Computed values

La-doped wurtzite Zn$_{0.67}$Mg$_{0.33}$O with La on 4.17% of cation sites and charge-compensating vacancies on 2.08% of cation sites, fully relaxed, single Zn$_{29}$Mg$_{16}$La$_{2}$O$_{48}$ SQS
functional: r2SCAN+rVV10
mean Born effective charge of O (perpendicular to c): -2.01 e
mean Born effective charge of O (along c): -2.07 e

Ga-doped wurtzite Zn$_{0.67}$Mg$_{0.33}$O with Ga on 4.17% of cation sites and charge-compensating vacancies on 2.08% of cation sites, fully relaxed, single Zn$_{29}$Mg$_{16}$Ga$_{2}$O$_{48}$ SQS
functional: r2SCAN+rVV10
mean Born effective charge of O (perpendicular to c): -1.96 e
mean Born effective charge of O (along c): -2.01 e